Calculations on Na2BeSiO4 (Pca21) with HISS yield a computed HISS band gap of 7.61 eV and a computed difference between the lowest direct and fundamental band gaps (E_dir − Eg) in HISS of 0.08 eV.